formula; method; remark; reaction enthalpy at 298 K [kJ/mol]; Gibbs energy of reaction at 100 °C and 1 bar [kJ/mol]; Gibbs energy of reaction at 200 °C and 1 bar [kJ/mol]; Gibbs energy of reaction at 300 °C and 1 bar [kJ/mol]; Gibbs energy of reaction at 400 °C and 1 bar [kJ/mol]
HfF₄ + Al(C₂H₅)₃ → Hf(C₂H₅)F₃ + Al(C₂H₅)₂F (gas-phase ligand exchange); ωB97M-V//ωB97X-D3(BJ); not checked against measurements; 12.8; 0.6; -2.5; -5.5; -8.6